monoclinic Sn3Pb3S2Se4 in C2 / PET-OMAD-S (machine-learned potential) / compression modulus: 51 GPa
cubic Sc6Ga2O in Fm-3m / GGA-PBEsol / compression modulus: 87 GPa
cubic LiZrCu4 in F-43m / HSE / compression modulus: 105 GPa
monoclinic MgAgGaSe3 in Cm / PET-MAD-S 1.6 (machine-learned potential) / compression modulus: 50 GPa
TeAsI in P63mc / MACE-MPA-0+D3(BJ) (machine-learned potential) / compression modulus: 28 GPa
tetragonal Hf2GeN4 in I-42d / GGA-PBEsol / compression modulus: 163 GPa
RhGaS in Pmn21 / GAM / compression modulus: 69 GPa
tetragonal NaBaAgSnTe4 in I-4 / PET-OMAD-S (machine-learned potential) (remark: doubtful: the cell is unstable against strain in DFT) / compression modulus: 25 GPa
Cd2SiGeN4 in I-4 / MACE-MPA-0+D3(BJ) (machine-learned potential) / compression modulus: 159 GPa
Mg2NiPd in Fm-3m / GGA-PBEsol / compression modulus: 101 GPa
tetragonal LaFeGa5 in P4/mmm / HSE (remark: not the ground state; doubtful) / compression modulus: 87 GPa
orthorhombic Zr2NiSi2 in Immm / MACE-MPA-0 (machine-learned potential) / compression modulus: 150 GPa